First-principles data

β-silicon nitride, Si_{N}–V_{N} pair, charge -1, spin 1/2, on the N site with 3 Si at a mean 1.74 Å and the N site with 3 Si at a mean 1.74 Å, about C1 symmetry, nucleus: Si with 2 N at 1.77 Å and 2 Si at 2.17 to 2.48 Å, 3.1 Å from the atom with the most spin by r²SCAN on HSE06 geometries (remark: this charge is never the stable one) → spin density integrated over the atom's Voronoi cell 0.072 electrons
silicon, Pt_{Si}–C_{i} pair, charge -1, spin 1/2, about Cs symmetry, nucleus: Si with 1 C at 1.81 Å and 3 Si at 2.34 to 2.42 Å, 1.81 Å from the atom with the most spin by DD-PBE0 on HSE06 geometries → spin density integrated over the atom's Voronoi cell 0.014 electrons
monoclinic hafnia (#14), Cr_{Hf} center, charge +2, spin 1, about C1 symmetry, nucleus: Hf with 7 O at 2.01 to 2.29 Å, 3.93 Å from the atom with the most spin by r²SCAN on HSE06 geometries (remark: a lower, rearranged state exists) → spin density integrated over the atom's Voronoi cell -0.011 electrons
4H-silicon carbide, P_{C}–H_{i} pair, 4H polytype, charge +1, spin 1/2, on the hexagonal site of C, about Cs symmetry, nucleus: C with 4 Si at 1.85 to 1.89 Å, 3.69 Å from the atom with the most spin by r²SCAN on HSE06 geometries (remark: this charge is never the stable one) → spin density integrated over the atom's Voronoi cell 0.034 electrons